Calculated properties

According to r2SCAN+rVV10, C6H16N2O10Te2V2 (P-1) has a C44 of 12.5 GPa, a C55 of 15.2 GPa, a C66 of 14.8 GPa, a C14 of -5.5 GPa, a C15 of -13.3 GPa and a C16 of 5.6 GPa.
According to HSE, Na2TiGeO5 (P4/nmm) has a theoretical minimum vertical gap between the valence and conduction bands of 5.51 eV and a theoretical band gap including spin-orbit coupling of 5.33 eV.
At the r²SCAN level, ScIr6Al5 intermetallic (Immm) shows a shear modulus μ of 120 GPa, a Young's modulus of 308 GPa, a Poisson's ratio (μ) of 0.28, a calculated density of 13.3 g/cm3, a bulk modulus (K) of 237 GPa and an elastic anisotropy index Aᵁ of 0.11.
According to r²SCAN, Sc5ZrAg4 intermetallic (P4/mmm) has a ħω_p (intraband, unscreened) of 3.83 eV, a minimum principal-axis bare plasma energy ħω_p,min of 2.62 eV, a lowest plasmon energy of 11.62 eV, a −ε1/ε2 at 633 nm of 0.30, an opaque-surface solar absorptance α_sol of 41 % and a T_vis of a 10 nm film of 41 %.